Relaxed structures from a DFT study of a neutral P atom on C's site in H-covered 3C-SiC(001)-2×1

They can include metastable forms and reference structures, such as a clean host or a free molecule. Learned potentials proposed many of the starting structures, and made any amorphous part.

A slab (C111H32PSi112, net moment 1 μB), relaxed in r2SCAN+rVV10 with the first 48 atoms held:
256
Lattice="12.311 0 0 0 12.311 0 0 0 30" pbc="T T F"
H 0.355 1.539 6
H 2.723 1.539 6
H 6.511 1.539 6
H 8.878 1.539 6
H 0.355 4.617 6
H 2.723 4.617 6
H 6.511 4.617 6
H 8.878 4.617 6
H 0.355 7.694 6
H 2.723 7.694 6
H 6.511 7.694 6
H 8.878 7.694 6
H 0.355 10.772 6
H 2.723 10.772 6
H 6.511 10.772 6
H 8.878 10.772 6
C 0.739 1.539 7.01
C 2.339 1.539 7.01
C 6.894 1.539 7.01
C 8.494 1.539 7.01
C 0.739 4.617 7.01
C 2.339 4.617 7.01
C 6.894 4.617 7.01
C 8.494 4.617 7.01
C 0.739 7.694 7.01
C 2.339 7.694 7.01
C 6.894 7.694 7.01
C 8.494 7.694 7.01
C 0.739 10.772 7.01
C 2.339 10.772 7.01
C 6.894 10.772 7.01
C 8.494 10.772 7.01
Si 0 0 7.913
Si 3.078 0 7.913
Si 6.156 0 7.913
Si 9.233 0 7.913
Si 0 3.078 7.913
Si 3.078 3.078 7.913
Si 6.156 3.078 7.913
Si 9.233 3.078 7.913
Si 0 6.156 7.913
Si 3.078 6.156 7.913
Si 6.156 6.156 7.913
Si 9.233 6.156 7.913
Si 0 9.233 7.913
Si 3.078 9.233 7.913
Si 6.156 9.233 7.913
Si 9.233 9.233 7.913
C 4.617 0 8.926
C 10.772 0 8.926
C 4.617 3.078 8.926
C 10.772 3.078 8.926
C 4.617 6.156 8.926
C 10.772 6.156 8.926
C 4.617 9.233 8.926
C 10.772 9.233 8.926
C 1.539 0 9.147
C 7.694 0 9.146
C 1.539 3.078 9.146
C 7.694 3.078 9.146
C 1.539 6.156 9.146
C 7.694 6.156 9.146
C 1.539 9.233 9.147
C 7.694 9.233 9.146
Si 4.617 1.539 10.098
Si 10.772 1.539 10.097
Si 4.616 4.617 10.097
Si 10.771 4.617 10.097
Si 4.617 7.694 10.098
Si 10.772 7.695 10.097
Si 4.617 10.772 10.098
Si 10.771 10.772 10.097
Si 1.539 1.539 10.155
Si 7.694 1.539 10.155
Si 1.539 4.617 10.155
Si 7.694 4.617 10.155
Si 1.539 7.694 10.155
Si 7.694 7.694 10.155
Si 1.54 10.772 10.155
Si 7.694 10.772 10.155
C 3.108 1.539 11.214
C 6.126 1.539 11.212
C 9.262 1.539 11.213
C 12.281 1.539 11.211
C 3.108 4.617 11.212
C 6.125 4.617 11.214
C 9.262 4.617 11.211
C 12.28 4.617 11.212
C 3.108 7.694 11.214
C 6.126 7.695 11.212
C 9.262 7.694 11.213
C 12.281 7.695 11.211
C 3.109 10.772 11.212
C 6.126 10.772 11.214
C 9.262 10.772 11.212
C 12.281 10.772 11.212
Si 6.135 0.002 12.299
Si 12.29 0.001 12.296
Si 3.099 3.08 12.298
Si 6.134 3.076 12.298
Si 9.253 3.08 12.297
Si 12.288 3.076 12.296
Si 3.099 6.153 12.298
Si 6.134 6.158 12.298
Si 9.253 6.153 12.297
Si 12.288 6.157 12.296
Si 3.101 9.235 12.299
Si 6.135 9.231 12.299
Si 9.254 9.235 12.297
Si 12.29 9.232 12.296
Si 3.101 12.309 12.299
Si 9.254 12.309 12.297
C 1.54 -0.001 13.37
C 4.619 0 13.408
C 7.695 0 13.374
C 10.772 0 13.404
C 1.537 3.077 13.37
C 4.617 3.078 13.407
C 7.694 3.078 13.373
C 10.77 3.078 13.404
C 1.537 6.156 13.371
C 4.617 6.155 13.407
C 7.694 6.155 13.373
C 10.77 6.155 13.404
C 1.54 9.234 13.37
C 4.619 9.233 13.408
C 7.695 9.233 13.374
C 10.772 9.234 13.404
Si 1.533 1.537 14.461
Si 4.62 1.54 14.478
Si 7.692 1.54 14.467
Si 10.774 1.539 14.473
Si 1.536 4.617 14.462
Si 4.612 4.617 14.477
Si 7.695 4.617 14.466
Si 10.767 4.617 14.474
Si 1.534 7.696 14.462
Si 4.621 7.694 14.478
Si 7.692 7.693 14.467
Si 10.774 7.695 14.473
Si 1.546 10.772 14.466
Si 4.619 10.772 14.48
Si 7.7 10.772 14.468
Si 10.774 10.772 14.475
C 3.077 1.535 15.561
C 6.155 1.543 15.572
C 9.237 1.541 15.566
C 12.306 1.537 15.562
C 3.076 4.617 15.564
C 6.152 4.617 15.572
C 9.231 4.617 15.57
C 12.303 4.617 15.564
C 3.077 7.699 15.561
C 6.155 7.691 15.572
C 9.237 7.692 15.566
C 12.306 7.696 15.562
C 0.003 10.772 15.562
C 3.086 10.772 15.569
C 6.158 10.772 15.572
C 9.241 10.772 15.565
Si 12.308 0.001 16.645
Si 3.067 3.072 16.635
Si 9.248 3.078 16.648
Si 12.291 3.072 16.642
Si 3.067 6.161 16.635
Si 9.248 6.155 16.648
Si 12.291 6.162 16.642
Si 9.254 9.235 16.646
Si 12.308 9.232 16.645
Si 9.254 12.309 16.646
Si 6.151 0.006 16.653
Si 6.143 3.078 16.653
Si 6.143 6.156 16.653
Si 3.094 9.236 16.652
Si 6.151 9.228 16.653
Si 3.093 12.309 16.652
C 1.545 0 17.717
C 7.707 0.005 17.715
C 1.522 3.073 17.71
C 7.693 3.075 17.734
C 1.522 6.16 17.71
C 7.693 6.159 17.734
C 1.545 9.234 17.717
C 7.707 9.229 17.715
C 4.625 0.005 17.774
C 10.783 -0.001 17.763
C 4.605 3.062 17.762
C 10.767 3.08 17.777
C 4.605 6.171 17.762
C 10.767 6.154 17.776
C 4.625 9.228 17.774
C 10.783 9.235 17.763
Si 1.536 1.537 18.777
Si 7.704 1.529 18.791
Si 1.482 4.617 18.761
Si 4.41 4.617 18.766
Si 7.797 4.617 18.76
Si 1.536 7.696 18.777
Si 7.705 7.704 18.791
Si 1.553 10.772 18.779
Si 7.719 10.772 18.763
Si 4.623 1.532 18.89
Si 10.79 1.531 18.866
Si 10.773 4.617 18.884
Si 4.623 7.701 18.89
Si 10.79 7.702 18.866
Si 4.617 10.772 18.866
Si 10.789 10.772 18.865
C 0.025 1.538 19.928
C 3.06 1.541 19.92
C 6.195 1.492 19.949
C 9.236 1.528 19.921
C -0.001 4.617 19.937
C 2.963 4.617 19.894
C 0.025 7.696 19.928
C 3.06 7.692 19.92
C 6.195 7.741 19.949
C 9.236 7.706 19.92
C 0.031 10.772 19.918
C 3.071 10.772 19.928
C 6.194 10.772 19.885
C 9.233 10.772 19.913
C 9.222 4.617 19.98
P 6.07 4.617 20.23
Si 2.721 3.081 20.943
Si 2.721 6.153 20.943
Si 6.525 9.292 20.949
Si 6.525 12.252 20.95
Si 2.735 0 20.959
Si 8.969 3.038 20.99
Si 0.348 3.073 20.965
Si 0.348 6.16 20.965
Si 8.969 6.195 20.99
Si 0.356 9.237 20.957
Si 2.735 9.233 20.959
Si 8.91 9.247 20.955
Si 0.356 12.308 20.958
Si 8.91 12.297 20.955
Si 6.623 2.755 21.248
Si 6.623 6.478 21.248
H 3.503 3.134 22.21
H 3.503 6.099 22.21
H 5.8 9.309 22.247
H 5.8 12.235 22.248
H 3.452 0.014 22.261
H 9.728 3.049 22.264
H 11.968 3.073 22.279
H 9.728 6.184 22.264
H 11.968 6.16 22.279
H 3.452 9.219 22.261
H 9.616 9.243 22.262
H 11.956 9.24 22.263
H 9.616 12.301 22.262
H 11.956 12.305 22.263
H 5.949 2.63 22.564
H 5.949 6.604 22.564

A slab (C111H32PSi112, net moment 1 μB), relaxed in r2SCAN+rVV10 with the first 48 atoms held:
256
Lattice="12.311 0 0 0 12.311 0 0 0 30" pbc="T T F"
H 0.355 1.539 6
H 2.723 1.539 6
H 6.511 1.539 6
H 8.878 1.539 6
H 0.355 4.617 6
H 2.723 4.617 6
H 6.511 4.617 6
H 8.878 4.617 6
H 0.355 7.694 6
H 2.723 7.694 6
H 6.511 7.694 6
H 8.878 7.694 6
H 0.355 10.772 6
H 2.723 10.772 6
H 6.511 10.772 6
H 8.878 10.772 6
C 0.739 1.539 7.01
C 2.339 1.539 7.01
C 6.894 1.539 7.01
C 8.494 1.539 7.01
C 0.739 4.617 7.01
C 2.339 4.617 7.01
C 6.894 4.617 7.01
C 8.494 4.617 7.01
C 0.739 7.694 7.01
C 2.339 7.694 7.01
C 6.894 7.694 7.01
C 8.494 7.694 7.01
C 0.739 10.772 7.01
C 2.339 10.772 7.01
C 6.894 10.772 7.01
C 8.494 10.772 7.01
Si 0 0 7.913
Si 3.078 0 7.913
Si 6.156 0 7.913
Si 9.233 0 7.913
Si 0 3.078 7.913
Si 3.078 3.078 7.913
Si 6.156 3.078 7.913
Si 9.233 3.078 7.913
Si 0 6.156 7.913
Si 3.078 6.156 7.913
Si 6.156 6.156 7.913
Si 9.233 6.156 7.913
Si 0 9.233 7.913
Si 3.078 9.233 7.913
Si 6.156 9.233 7.913
Si 9.233 9.233 7.913
C 4.617 0 8.927
C 10.772 0 8.924
C 4.617 3.078 8.928
C 10.772 3.077 8.926
C 4.617 6.156 8.928
C 10.772 6.156 8.926
C 4.617 9.234 8.928
C 10.772 9.234 8.926
C 1.539 0 9.145
C 7.694 0 9.145
C 1.539 3.077 9.148
C 7.694 3.077 9.148
C 1.539 6.155 9.146
C 7.694 6.156 9.146
C 1.539 9.234 9.148
C 7.694 9.234 9.148
Si 4.617 1.54 10.1
Si 10.772 1.538 10.097
Si 4.617 4.614 10.101
Si 10.772 4.614 10.098
Si 4.617 7.697 10.101
Si 10.772 7.697 10.098
Si 4.617 10.771 10.1
Si 10.772 10.773 10.097
Si 1.539 1.537 10.156
Si 7.694 1.537 10.156
Si 1.539 4.618 10.157
Si 7.695 4.618 10.157
Si 1.539 7.693 10.157
Si 7.695 7.694 10.157
Si 1.539 10.774 10.156
Si 7.694 10.775 10.156
C 3.107 1.536 11.215
C 6.126 1.536 11.215
C 9.265 1.535 11.211
C 12.28 1.535 11.211
C 3.107 4.616 11.216
C 6.126 4.616 11.216
C 9.264 4.616 11.213
C 12.28 4.616 11.213
C 3.107 7.695 11.216
C 6.126 7.695 11.216
C 9.264 7.695 11.213
C 12.28 7.695 11.213
C 3.107 10.775 11.215
C 6.126 10.775 11.215
C 9.265 10.776 11.211
C 12.28 10.776 11.211
Si 3.098 0 12.302
Si 6.136 0 12.302
Si 9.254 0 12.3
Si 12.291 0 12.3
Si 3.099 3.075 12.296
Si 6.134 3.075 12.296
Si 9.26 3.072 12.291
Si 12.284 3.072 12.291
Si 3.095 6.156 12.297
Si 6.138 6.156 12.297
Si 9.257 6.155 12.293
Si 12.288 6.156 12.293
Si 3.099 9.236 12.296
Si 6.134 9.236 12.296
Si 9.26 9.239 12.291
Si 12.284 9.239 12.291
C 1.539 0 13.379
C 4.617 0 13.415
C 7.694 0 13.379
C 10.772 0 13.413
C 1.531 3.067 13.365
C 4.617 3.075 13.408
C 7.702 3.067 13.365
C 10.772 3.075 13.406
C 1.534 6.156 13.372
C 4.617 6.156 13.411
C 7.699 6.156 13.372
C 10.772 6.156 13.409
C 1.532 9.244 13.365
C 4.617 9.236 13.408
C 7.702 9.244 13.365
C 10.772 9.236 13.406
Si 1.516 4.603 14.449
Si 7.717 4.603 14.449
Si 1.517 7.708 14.449
Si 7.717 7.708 14.449
Si 1.537 1.535 14.476
Si 4.617 1.541 14.49
Si 7.696 1.534 14.476
Si 10.772 1.542 14.487
Si 4.617 4.611 14.475
Si 10.772 4.611 14.481
Si 4.617 7.7 14.475
Si 10.772 7.7 14.481
Si 1.537 10.776 14.476
Si 4.617 10.77 14.49
Si 7.696 10.777 14.476
Si 10.772 10.77 14.487
C 3.057 4.589 15.543
C 6.176 4.589 15.543
C 3.057 7.722 15.543
C 6.176 7.722 15.543
C 3.08 1.539 15.579
C 6.153 1.539 15.579
C 9.235 1.54 15.576
C 12.309 1.54 15.576
C 9.24 4.615 15.573
C 12.305 4.615 15.573
C 9.24 7.696 15.573
C 12.305 7.696 15.573
C 3.08 10.773 15.579
C 6.153 10.773 15.579
C 9.235 10.771 15.576
C 12.31 10.771 15.576
Si 2.882 6.156 16.517
Si 6.351 6.156 16.517
Si 3.084 0 16.663
Si 6.149 0 16.663
Si 9.242 0 16.658
Si 12.303 0 16.658
Si 3.085 3.069 16.668
Si 6.149 3.069 16.668
Si 9.249 3.077 16.66
Si 12.295 3.077 16.66
Si 9.27 6.156 16.659
Si 12.274 6.156 16.659
Si 3.085 9.242 16.668
Si 6.149 9.242 16.668
Si 9.249 9.234 16.66
Si 12.296 9.234 16.66
C 1.538 0 17.733
C 7.695 0 17.733
C 1.538 3.078 17.736
C 7.696 3.078 17.736
C 1.495 6.156 17.746
C 7.739 6.156 17.746
C 1.538 9.233 17.736
C 7.696 9.233 17.736
C 4.617 0 17.788
C 10.772 0 17.773
C 4.617 3.034 17.801
C 10.772 3.079 17.784
P 4.617 6.156 17.813
C 10.772 6.156 17.788
C 10.772 9.232 17.784
C 4.617 9.277 17.801
Si 1.536 1.535 18.802
Si 7.698 1.535 18.801
Si 1.531 4.607 18.812
Si 7.702 4.607 18.812
Si 1.532 7.704 18.812
Si 7.702 7.704 18.812
Si 1.536 10.777 18.801
Si 7.698 10.777 18.802
Si 4.617 1.507 18.909
Si 10.772 1.535 18.881
Si 10.772 4.612 18.893
Si 10.772 7.699 18.893
Si 4.617 10.804 18.909
Si 10.772 10.776 18.881
Si 4.617 4.4 19.079
Si 4.617 7.911 19.079
C 0.012 1.535 19.933
C 9.221 1.535 19.933
C 0.016 4.612 19.948
C 9.218 4.612 19.948
C 0.016 7.699 19.948
C 9.218 7.699 19.948
C 0.012 10.776 19.933
C 9.221 10.776 19.933
C 3.05 1.535 19.952
C 6.183 1.535 19.952
C 3.026 4.586 20.008
C 6.207 4.586 20.008
C 3.026 7.726 20.008
C 6.207 7.726 20.008
C 3.05 10.776 19.952
C 6.183 10.776 19.952
Si 0.335 0 20.973
Si 2.714 0 20.988
Si 6.519 0 20.988
Si 8.898 0 20.973
Si 2.683 3.039 21.031
Si 6.55 3.039 21.03
Si 0.316 3.064 20.983
Si 8.918 3.064 20.983
Si 0.337 6.156 20.982
Si 2.716 6.156 21.016
Si 6.517 6.155 21.017
Si 8.896 6.156 20.982
Si 0.316 9.247 20.983
Si 8.918 9.247 20.983
Si 2.683 9.272 21.03
Si 6.55 9.272 21.03
H 3.432 0 22.289
H 5.801 0 22.289
H 9.618 0 22.273
H 11.927 0 22.273
H 3.408 3.032 22.328
H 5.825 3.032 22.328
H 9.641 3.064 22.279
H 11.904 3.064 22.279
H 3.431 6.156 22.318
H 5.802 6.155 22.319
H 9.613 6.156 22.283
H 11.931 6.156 22.283
H 9.64 9.247 22.279
H 11.904 9.248 22.279
H 3.409 9.279 22.328
H 5.825 9.279 22.328

A slab (C111H32PSi112, net moment 1 μB), relaxed in r2SCAN+rVV10 with the first 48 atoms held:
256
Lattice="12.311 0 0 0 12.311 0 0 0 30" pbc="T T F"
H 0.355 1.539 6
H 2.723 1.539 6
H 6.511 1.539 6
H 8.878 1.539 6
H 0.355 4.617 6
H 2.723 4.617 6
H 6.511 4.617 6
H 8.878 4.617 6
H 0.355 7.694 6
H 2.723 7.694 6
H 6.511 7.694 6
H 8.878 7.694 6
H 0.355 10.772 6
H 2.723 10.772 6
H 6.511 10.772 6
H 8.878 10.772 6
C 0.739 1.539 7.01
C 2.339 1.539 7.01
C 6.894 1.539 7.01
C 8.494 1.539 7.01
C 0.739 4.617 7.01
C 2.339 4.617 7.01
C 6.894 4.617 7.01
C 8.494 4.617 7.01
C 0.739 7.694 7.01
C 2.339 7.694 7.01
C 6.894 7.694 7.01
C 8.494 7.694 7.01
C 0.739 10.772 7.01
C 2.339 10.772 7.01
C 6.894 10.772 7.01
C 8.494 10.772 7.01
Si 0 0 7.913
Si 3.078 0 7.913
Si 6.156 0 7.913
Si 9.233 0 7.913
Si 0 3.078 7.913
Si 3.078 3.078 7.913
Si 6.156 3.078 7.913
Si 9.233 3.078 7.913
Si 0 6.156 7.913
Si 3.078 6.156 7.913
Si 6.156 6.156 7.913
Si 9.233 6.156 7.913
Si 0 9.233 7.913
Si 3.078 9.233 7.913
Si 6.156 9.233 7.913
Si 9.233 9.233 7.913
C 4.617 0 8.927
C 10.772 0 8.927
C 4.617 3.077 8.928
C 10.772 3.078 8.928
C 4.617 6.156 8.928
C 10.772 6.156 8.928
C 4.617 9.234 8.928
C 10.772 9.234 8.928
C 1.539 0 9.144
C 7.694 0 9.147
C 1.539 3.077 9.145
C 7.694 3.078 9.146
C 1.539 6.156 9.147
C 7.694 6.156 9.149
C 1.539 9.234 9.145
C 7.694 9.234 9.146
Si 4.617 1.536 10.1
Si 10.772 1.536 10.1
Si 4.616 4.618 10.1
Si 10.772 4.618 10.1
Si 4.616 7.693 10.1
Si 10.772 7.693 10.1
Si 4.617 10.775 10.1
Si 10.772 10.775 10.1
Si 1.539 1.538 10.153
Si 7.694 1.539 10.156
Si 1.539 4.615 10.154
Si 7.694 4.615 10.157
Si 1.539 7.696 10.154
Si 7.694 7.696 10.157
Si 1.539 10.774 10.153
Si 7.694 10.772 10.156
C 3.105 1.536 11.211
C 6.127 1.537 11.215
C 9.262 1.537 11.215
C 12.284 1.536 11.211
C 3.106 4.614 11.213
C 6.126 4.615 11.216
C 9.263 4.615 11.216
C 12.283 4.614 11.213
C 3.105 7.697 11.213
C 6.126 7.696 11.216
C 9.263 7.696 11.216
C 12.283 7.697 11.213
C 3.105 10.775 11.211
C 6.127 10.774 11.215
C 9.262 10.774 11.215
C 12.284 10.775 11.211
Si 3.099 0 12.3
Si 6.134 0 12.301
Si 9.255 0 12.301
Si 12.29 0 12.3
Si 3.092 3.072 12.292
Si 6.135 3.075 12.297
Si 9.254 3.075 12.297
Si 12.297 3.072 12.292
Si 3.096 6.156 12.293
Si 6.131 6.155 12.297
Si 9.258 6.156 12.297
Si 12.293 6.156 12.293
Si 3.092 9.239 12.292
Si 6.135 9.236 12.297
Si 9.254 9.236 12.297
Si 12.297 9.239 12.292
C 1.539 0 13.38
C 4.616 0 13.409
C 7.694 0 13.381
C 10.772 0 13.409
C 1.539 3.075 13.375
C 4.609 3.067 13.398
C 7.694 3.075 13.377
C 10.78 3.067 13.398
C 1.539 6.155 13.376
C 4.612 6.156 13.403
C 7.694 6.156 13.378
C 10.777 6.156 13.403
C 1.539 9.236 13.375
C 4.609 9.245 13.398
C 7.694 9.236 13.377
C 10.78 9.245 13.398
Si 1.539 1.541 14.479
Si 4.615 1.534 14.486
Si 7.694 1.541 14.479
Si 10.774 1.534 14.486
Si 1.539 4.611 14.472
Si 4.595 4.603 14.459
Si 7.694 4.612 14.466
Si 10.794 4.603 14.459
Si 1.539 7.7 14.471
Si 4.595 7.709 14.459
Si 7.694 7.699 14.466
Si 10.794 7.709 14.459
Si 1.539 10.771 14.479
Si 4.615 10.777 14.486
Si 7.694 10.77 14.479
Si 10.774 10.777 14.486
C 6.13 4.59 15.544
C 9.259 4.591 15.544
C 6.13 7.721 15.544
C 9.259 7.721 15.544
C 3.081 1.538 15.577
C 6.152 1.538 15.577
C 9.237 1.538 15.577
C 12.307 1.538 15.577
C 0.001 4.615 15.573
C 3.077 4.615 15.573
C 0.001 7.696 15.573
C 3.077 7.696 15.573
C 3.081 10.773 15.577
C 6.152 10.773 15.577
C 9.237 10.773 15.577
C 12.307 10.773 15.577
Si 5.93 6.156 16.523
Si 9.459 6.156 16.523
Si 3.091 0 16.663
Si 6.14 0 16.663
Si 9.249 0 16.663
Si 12.298 0 16.663
Si 3.085 3.076 16.661
Si 6.139 3.069 16.665
Si 9.25 3.069 16.665
Si 12.304 3.076 16.661
Si 0.015 6.155 16.658
Si 3.063 6.156 16.658
Si 3.085 9.235 16.66
Si 6.139 9.242 16.665
Si 9.25 9.242 16.665
Si 12.304 9.235 16.66
C 1.539 0 17.729
C 7.694 0 17.731
C 7.695 3.033 17.74
C 1.539 3.078 17.73
C 1.539 6.156 17.732
P 7.694 6.156 17.749
C 1.539 9.233 17.73
C 7.694 9.278 17.74
C 4.618 0 17.788
C 10.771 0 17.787
C 4.618 3.077 17.788
C 10.771 3.077 17.788
C 4.573 6.156 17.799
C 10.816 6.156 17.799
C 4.617 9.234 17.788
C 10.771 9.234 17.788
Si 1.539 1.539 18.796
Si 7.694 1.51 18.811
Si 1.539 4.613 18.796
Si 1.539 7.698 18.796
Si 1.539 10.772 18.796
Si 7.694 10.801 18.811
Si 4.615 1.534 18.897
Si 10.774 1.534 18.897
Si 4.606 4.605 18.905
Si 10.783 4.605 18.904
Si 4.606 7.706 18.905
Si 10.783 7.706 18.905
Si 4.615 10.777 18.897
Si 10.774 10.777 18.897
Si 7.694 4.399 18.979
Si 7.694 7.912 18.979
C 0.021 1.539 19.937
C 3.056 1.539 19.937
C 0.027 4.616 19.939
C 3.05 4.616 19.939
C 0.028 7.695 19.939
C 3.05 7.695 19.939
C 0.021 10.772 19.937
C 3.057 10.772 19.937
C 6.173 1.532 19.951
C 9.216 1.532 19.951
C 6.14 4.582 20.017
C 9.249 4.582 20.017
C 6.14 7.729 20.017
C 9.249 7.729 20.017
C 6.173 10.779 19.951
C 9.216 10.779 19.951
Si 0.349 0 20.973
Si 2.729 0 20.973
Si 6.501 0 20.99
Si 8.888 0 20.99
Si 6.489 3.031 21.044
Si 8.9 3.031 21.043
Si 0.35 3.076 20.975
Si 2.728 3.076 20.975
Si 0.349 6.156 20.975
Si 2.729 6.156 20.975
Si 6.503 6.156 21.009
Si 8.886 6.156 21.009
Si 0.35 9.235 20.975
Si 2.727 9.235 20.975
Si 6.489 9.28 21.044
Si 8.9 9.28 21.044
H 3.443 0 22.275
H 5.793 0 22.296
H 9.596 0 22.296
H 11.946 0.001 22.276
H 3.453 3.08 22.272
H 11.936 3.081 22.272
H 3.453 6.156 22.272
H 5.824 6.156 22.329
H 9.565 6.155 22.329
H 11.936 6.155 22.272
H 3.454 9.23 22.272
H 11.935 9.23 22.272
H 5.791 2.982 22.355
H 9.598 2.982 22.355
H 5.791 9.329 22.355
H 9.597 9.329 22.355
